With PET-MAD-S 1.6 (machine-learned potential), we obtain for strontium nitride chloride [R-3m] (ε_biax = -3% in the (0001) plane) an energy relative to the unstrained cell of 15.98 meV/atom and a mean in-plane stress, positive in tension of -3.829 GPa.

With LDA, we obtain for AuIn2Sn2Sb (gold indium tin antimonide) [R3m] (ε_biax = +2.4% in the (0001) plane) a calculated band gap of 0.00 eV.

Calculations on Co2NI [P3m1] with PBE yield a magnetic moment of 0.00 μB per atom.

With r²SCAN, we obtain for ZrNbC2 (zirconium niobium carbide) [R-3m] a density of states within about 0.2 eV of the Fermi level of 0.308 states/eV per atom and a mean Fermi velocity of 6.585 10⁵ m/s.

With r²SCAN0, we obtain for PbZn5S3Se3 [Cm] a calculated band gap of 2.79 eV.

Calculations on a freestanding sheet of HfSSe with HSEsol yield a calculated smallest direct gap of 2.310 eV.

Calculations on La4Zr3O12 (lanthanum zirconium oxide) [R-3] (ε_biax = -1% in the (0001) plane) with SCAN (remark: doubtful) yield a hole mass (harmonic mean over directions) of 1.248 m_e.

Calculations on Pb3SnTi2O9 (lead tin titanium oxide) [Cmmm] (under an applied pressure of 4.5 GPa) with PBEsol yield a calculated smallest direct gap of 2.352 eV.

With MACE-MPA-0 (machine-learned potential), we obtain for yttrium orthoniobate [Pmn21] a lowest optical phonon at the zone centre (negative if imaginary) of -46.50 cm⁻¹.

Calculations on a sheet of Ge2CO2 (-1.5% biaxial strain in its plane) with PET-MAD-S 1.6 (machine-learned potential) yield an energy relative to the unstrained cell of 5.009 meV/atom and a mean in-plane stress, positive in tension of -2.865 N/m.

Calculations on LiSbSe2 [I41/amd] (ε_biax = -1.5% in the (100) plane) with PET-OMat-S+D3(BJ) (machine-learned potential) yield an energy relative to the unstrained cell of 4.326 meV/atom and a mean in-plane stress, positive in tension of -2.191 GPa.

Calculations on chalcopyrite BeGeP2 with GW (G0W0@PBE) yield a calculated smallest direct gap of 1.814 eV.

Calculations on Sm2NiB2C2 [Ibam] with PBE yield a lattice constant a of 7.668 Å, a lattice constant b of 10.44 Å and a lattice constant c of 5.145 Å.

Calculations on monoclinic InGaO3 [C2/m] (-0.8% biaxial strain in the (001) plane) with PBEsol yield an energy relative to the unstrained cell of 1.543 meV/atom and a mean in-plane stress, positive in tension of -2.222 GPa.

With PBEsol, we obtain for magnesium telluride [F-43m] a static dielectric constant of 7.9. Experiment gives MgTe (β, wurtzite, P63mc) a static permittivity of 6.1.

Calculations on ordered In0.625Al0.375N [C2/m] (ordered C2/m structure with 58% unlike-atom pairs) with PET-OMat-S (machine-learned potential) yield an energy relative to the C2/m order with 50% unlike pairs of 0.908 meV/atom.

Calculations on bcc metallic lead with WC yield a density of states within about 0.2 eV of the Fermi level of 0.585 states/eV per atom and a mean Fermi velocity of 13.25 10⁵ m/s.

Calculations on MgAl2CSi [P3m1] (under an applied pressure of 3 GPa) with LDA yield a volume of 14.3 Å³ per atom.

With PBEsol, we obtain for a freestanding sheet of NbWSe4 (niobium tungsten selenide) (constrained to the NbWS4 lattice) a density of states within about 0.2 eV of the Fermi level of 0.658 states/eV per atom.

Calculations on Na4CuFeF8 [I4/mcm] with PBE+U yield a formation energy of -2.60 eV per atom.

With PBEsol, we obtain for ordered In0.5Al0.5Sb [P3m1] (ε_[11-20] = +0.75%, uniaxial) a lowest optical phonon at the zone centre (negative if imaginary) of 35.27 cm⁻¹.

With SevenNet-0 (machine-learned potential), we obtain for IrRhNiAl3 intermetallic [P3m1] a volume of 13.3 Å³ per atom.

With r²SCAN+D3(BJ), we obtain for AlB3N4 [Imm2] a longest distance from Al to its first shell of neighbours of 1.690 Å.

With PBEsol, we obtain for Mn2FePd3 intermetallic [Pmmm] (remark: not the ground state) a density of 9.639 g/cm³, a mean distance to the nearest neighbour of 2.655 Å, a lattice constant a of 2.800 Å, a lattice constant b of 3.566 Å, a lattice constant c of 8.367 Å and a mean distance from the Pd site to its 12 nearest neighbours of 2.706 Å.

Calculations on CrNi3Ge2 (chromium nickel germanide) [Pnma] with PBE yield a largest spin moment on one atom of 2.770 μB.

With LAK, we obtain for Cs2RbAsBr6 [Fm-3m] (+1.5% biaxial strain in the (001) plane) an electron effective mass of 0.52 electron masses.

With PET-MAD-S 1.6 (machine-learned potential), we obtain for La3TlC [Pm-3m] a longitudinal speed of sound in a polycrystal of 3.982 km/s, a transverse speed of sound in a polycrystal of 2.368 km/s and an elastic Debye temperature of 256.5 K.

Calculations on Nb4SbAsN2 [Pc] with PET-OMat-S (machine-learned potential) yield a bulk modulus of 162 GPa.

Calculations on SnTe2O6 [Pa-3] with PBEsol yield a volume of 17.0 Å³ per atom.

Calculations on tantalum metal [Fm-3m] with PBE yield a density of 15.94 g/cm³, a mean distance to the nearest neighbour of 2.987 Å, a lattice constant a of 4.224 Å and a shortest distance from Ta to another atom of 2.987 Å. When Ta (Im-3m) is measured, the density is 16.69 g/cm³ (given as specific gravity).

With rVV10, we obtain for TaVSn2S6TeSe [P3m1] (ε_biax = +0.8% in the (0001) plane) a lattice constant a of 3.656 Å, a lattice constant c of 24.24 Å, a density of 5.138 g/cm³, a mean distance to the nearest neighbour of 2.576 Å, a shortest distance from S to its first shell of neighbours of 2.379 Å and a longest distance from S to its first shell of neighbours of 2.605 Å.

Calculations on HfNbO4 (hafnium niobium oxide) [P21/c] with AM05 (remark: doubtful: it includes the strain energy of another functional's geometry) yield an energy relative to the R-3m structure of -65.87 meV/atom.